crystal	symmetry	method	remark	magnetization M [μB per atom]
wurtzite magnesium monoxide	P6₃mc, hexagonal	DFT-HSE06	-	0.00
LaRuSi₃	I4mm, tetragonal	DFT-r2SCAN	-	0.00
Ga₅As₃Te₃	Pmm2, orthorhombic	DFT-r2SCAN	-	0.00
ScNbP	Pnma, orthorhombic	DFT-r2SCAN	-	0.00
BiScO₄	P2/c, monoclinic	r2SCANh	-	0.00
Sc2Os5B4	Pbam	DFT-r2SCAN	-	0.00
Sc₂AlTi₂N₃	P6₃/mmc, hexagonal	DFT-r2SCAN	the magnetic order is undecided	0.07
ScMgSn	I4/mmm, tetragonal	DFT-r2SCAN	-	0.00
NaSc₃(H₂PO₃)₆(HPO₃)₂	P1̄, triclinic	r2SCAN+rVV10	-	0.00
Li₈As₂Te	R3̄m, rhombohedral	DFT-r2SCAN	-	0.00
Ba₃RhZn₂	Pnma, orthorhombic	DFT-r2SCAN	-	0.00
wurtzite lithium bromide	-	DFT-HSE06	-	0.00
La₂Co₂Br	P6̄m2, hexagonal	DFT-r2SCAN	the magnetic order is undecided	0.52
CoSn-type iron monostannide	-	DFT-r2SCAN	-	1.20
La₂SeS₂	P3̄m1, trigonal	HSE06+D3	-	0.00
YCoSn	Pnma, orthorhombic	DFT-r2SCAN	-	0.00
CaIr2Ga2	P4/nmm	DFT-r2SCAN	-	0.00
MgNi4O5(O2)2	P2/c	r2SCAN+U	-	0.57
Zn3Al2Te6	C2	r2SCAN+rVV10	-	0.00
Ti3Ni13	P4/mmm	DFT-PBEsol	the magnetic order is undecided	0.12
Sc₃AsSe₂	C2/c, monoclinic	DFT-r2SCAN	-	0.00
Pd₃Bi₂S₂	C2/m, monoclinic	r2SCAN+rVV10	-	0.00
Tl₆TeO₁₂	R3̄, rhombohedral	r2SCAN+rVV10	-	0.00
Ti2S	Pnnm	DFT-PBEsol	-	0.00
ordered Sr₀.₂₅Ca₀.₇₅O	Pm3̄m, cubic	DFT-r2SCAN	-	0.00
ilmenite-type zinc metatitanate	-	vdW-DF3-opt2	-	0.00
delafossite AgScO₂	R3̄m, rhombohedral	DFT-r2SCAN	-	0.00
Ag₂BeSnSe₄	I4̄2m, tetragonal	DFT-HSE06	-	0.00
Hf7SiO16	P1	PBE0	-	0.00
Sr₄GaON₃	Pbca, orthorhombic	DFT-r2SCAN	-	0.00
MgNb2O6	Pbcn	DFT-r2SCAN	-	0.00
CaGe	Cmcm, orthorhombic	optB86b-vdW	-	0.00